With PBEsol, we obtain for RhMoVTa (#216) a wavenumber of the lowest-lying optical phonon at the Brillouin zone centre (negative if imaginary) of 158.9 cm^-1, a total EPC strength λ of 0.814 and a mean free path of electrons at 300 K of 2.091 nm.
With PET-OMAD-S (machine-learned potential), we obtain for ordered Ge$_{0.7}$Si$_{0.3}$ (#160) a wavenumber of the lowest-lying optical phonon at the Brillouin zone centre (negative if imaginary) of 48.84 cm^-1.
With PBEsol, we obtain for ordered NbNiSi$_{0.25}$Ge$_{0.75}$ (#107) (+1.5% uniaxial deformation along [110], cell otherwise fixed) a wavenumber of the lowest-lying optical phonon at the Brillouin zone centre (negative if imaginary) of 107.2 cm^-1.
Calculations on ordered Rb$_{0.5}$Cs$_{0.5}$ScSe$_2$ (#187) with LDA yield a wavenumber of the lowest-lying optical phonon at the Brillouin zone centre (negative if imaginary) of 45.34 cm^-1.